Computed values

Formula & Space group & System & Functional & Result \\
\hline
FePS & #14 & temperature: 300, grain: 50 & Boltzmann equation in PET-OMat (on a structure that the potential relaxed and DFT didn't) & MLIP-BTE mean free path Λ$_{50}$ at 50% thermal conductivity accumulation at room temperature 67.4 nm; orientationally averaged lattice thermal conductivity κ$_{lat}$ with grain-boundary scattering (d = 50 nm, T = 300 K, ML potential, BTE) 22.9 W/mK \\
BeSrAsP & #11 & temperature: 300 & Boltzmann equation in PET-OMAD (on a structure that the potential relaxed and DFT didn't) & MLIP-BTE mean free path Λ$_{50}$ at 50% thermal conductivity accumulation at room temperature 9.6 nm \\
2H-TaLiSe$_{2}$ & - & temperature: 300 & Boltzmann equation in PET-MAD (on a structure that the potential relaxed and DFT didn't) & MLIP-BTE mean free path Λ$_{50}$ at 50% thermal conductivity accumulation at room temperature 14.9 nm \\
ScMgKF$_{6}$ & #216 & temperature: 300 & Boltzmann equation in PET-MAD (on a structure that the potential relaxed and DFT didn't) & MLIP-BTE mean free path Λ$_{50}$ at 50% thermal conductivity accumulation at room temperature 4.1 nm \\
LaOSe & #64 & temperature: 300 & Boltzmann equation in PET-MAD (on a structure that the potential relaxed and DFT didn't) & MLIP-BTE mean free path Λ$_{50}$ at 50% thermal conductivity accumulation at room temperature 15.5 nm \\
ScBeCuS$_{3}$ & #160 & temperature: 300 & Boltzmann equation in PET-MAD (on a structure that the potential relaxed and DFT didn't) & MLIP-BTE mean free path Λ$_{50}$ at 50% thermal conductivity accumulation at room temperature 37.6 nm \\
LuAgO2 & P63/mmc & temperature: 300 & Boltzmann equation in PET-MAD (on a structure that the potential relaxed and DFT didn't) & MLIP-BTE mean free path Λ$_{50}$ at 50% thermal conductivity accumulation at room temperature 91.5 nm \\
ZrGaS$_{3}$ & #156 & temperature: 300 & Boltzmann equation in PET-MAD, on a structure that the potential relaxed and DFT didn't & MLIP-BTE mean free path Λ$_{50}$ at 50% thermal conductivity accumulation at room temperature 77.5 nm \\
CdNiF6 & R-3 & temperature: 300 & Boltzmann equation in PET-OMat (on a structure that the potential relaxed and DFT didn't) & MLIP-BTE mean free path Λ$_{50}$ at 50% thermal conductivity accumulation at room temperature 36.3 nm \\
Bi$_{3}$Ni$_{3}$Ti$_{2}$Na & #44 & temperature: 300 & Boltzmann equation in PET-OMat (on a structure that the potential relaxed and DFT didn't) & MLIP-BTE mean free path Λ$_{50}$ at 50% thermal conductivity accumulation at room temperature 51.3 nm \\
chalcopyrite CdSiAs2 & I-42d & temperature: 300 & Boltzmann equation in PET-OMAD (on a structure that the potential relaxed and DFT didn't) & MLIP-BTE mean free path Λ$_{50}$ at 50% thermal conductivity accumulation at room temperature 129.7 nm \\
Al$_{2}$CuSbTe$_{2}$ & #119 & temperature: 300 & Boltzmann equation in PET-MAD (on a structure that the potential relaxed and DFT didn't) & MLIP-BTE mean free path Λ$_{50}$ at 50% thermal conductivity accumulation at room temperature 171.9 nm \\
HfHgB$_{2}$O$_{6}$ & #148 & temperature: 300 & Boltzmann equation in PET-MAD (on a structure that the potential relaxed and DFT didn't) & MLIP-BTE mean free path Λ$_{50}$ at 50% thermal conductivity accumulation at room temperature 13.7 nm \\
InKS$_{2}$ & #166 & temperature: 300 & Boltzmann equation in PET-MAD (on a structure that the potential relaxed and DFT didn't) & MLIP-BTE mean free path Λ$_{50}$ at 50% thermal conductivity accumulation at room temperature 12.2 nm \\
Sc2TeS2 & Immm & temperature: 300 & Boltzmann equation in PET-OMAD (on a structure that the potential relaxed and DFT didn't) & MLIP-BTE mean free path Λ$_{50}$ at 50% thermal conductivity accumulation at room temperature 23.9 nm \\
β-platinum dioxide & #58 & temperature: 300 & Boltzmann equation in PET-MAD (on a structure that the potential relaxed and DFT didn't) & MLIP-BTE mean free path Λ$_{50}$ at 50% thermal conductivity accumulation at room temperature 72.3 nm \\